{"compound": "PdRuF6", "space_group": "R-3", "method": "r²SCAN", "remark": "without LO-TO splitting", "highest phonon wavenumber at q = 0 (without LO–TO splitting) [cm^-1]": 567}
{"compound": "wurtzite-derived Mg2PN3", "method": "r²SCAN", "single-crystal elastic constant C44 [GPa]": 139, "single-crystal elastic constant C55 [GPa]": 111, "single-crystal elastic constant C66 [GPa]": 76.5}